First-principles data

Task: estimate the GGA-PBEsol result for GeSi₃C₃Sn [#8].
Answer: θD^el 651.5 K

Q: What does HSE give for Pt₄AgTi₄Cu [#25]?
A: The formation enthalpy is -0.68 eV atom⁻¹.

Task: estimate the DFT-LDA result for Si2Se3S [P21].
Answer: mean atomic volume 24.1 Å³/atom

Q: What does HSE give for Be3HgTe4 [P-43m] (+3% biaxial strain in the (110) plane)?
A: The calculated energy gap is 1.59 eV.

Q: What does HISS give for Ta₄W₅ [#164]?
A: The calculated energy gap is 0.00 eV.

Q: What does HSE give for Sc2RuIn [P4/mmm] (at 1 GPa) (remark: doubtful; without LO-TO splitting)?
A: The maximum zone-center phonon frequency (no LO-TO splitting) is 320 1/cm.

Q: What does PET-OMat-S+D3(BJ) (machine-learned potential) give for Al₈P₃As₄Sb [#6]?
A: The speed of sound (shear waves, polycrystal) is 3.412 km s⁻¹ and the θD^el is 400.9 K.

Task: estimate the MS0 result for Sn3Si7 [I-4m2] (at 0.5 GPa).
Answer: mean atomic volume 23.8 Å³/atom